Computed values

crystal; case; functional; remark; mean H-N ICOHP (added H bonded to 1 N) [eV]; mean H-N bond order ICOBI (added H bonded to 1 N)
β-Si₃N₄(0001) terminated with 6.0 NH₂ and 6.0 NH per nm², at an adsorbed HCl coverage of 4.0 per nm²; surface unit cell of 1.50 nm²; r2SCAN+rVV10; from a provisional projection; -8.43; 0.76
initially clean AlN(101̄0) with 6.5 adsorbed HF molecules per nm²; surface unit cell of 0.93 nm²; r2SCAN+rVV10; from a provisional projection; -8.63; 0.83
aminated monoclinic HfO2(001), with 3.8 bridging NH2 and 3.8 bridging OH per nm², after adsorbing 0.9 HF per nm²; 1.05 nm² cell; r2SCAN+rVV10; "a rebuilt layer, which a real surface needn't reach; from a provisional projection; the starting surface has a lower form"; -8.72; 0.86
GaN(0001) after 3.8 HF per nm² adsorb on a surface having three Ga–OH and one Ga–H₂O per four top-layer Ga atoms; surface unit cell of 1.05 nm²; r2SCAN+rVV10; "a rebuilt layer, which a real surface needn't reach; from a provisional projection; the polar slab has an unscreened field; the starting surface has a lower form"; -9.24; 0.82